r²SCAN+rVV10 predicts that the reaction O-Pd(acac)* + N2H4 → O-Pd(NHNH2)* + Hacac (co-reactant's ligand exchange; following O-H* + Pd(acac)2 → O-Pd(acac)* + Hacac; the grafted Pd is bonded to one O and one OH of the surface) on OH-terminated α-cristobalite SiO₂(101) with 4.9 OH nm⁻² as single silanols (A_cell = 1.63 nm²) has a position of the slab's highest filled level on the vacuum scale prior to the reaction step of -5.85 eV, a slab ε_LUMO referenced to the vacuum level (before reaction) of -3.20 eV, an outward dipole moment of the cell at the transition state relative to the unreacted surface of 0.05 e Å and a Hirshfeld charge at the TS geometry of the Pd atom taking part in the reaction of 0.45 e.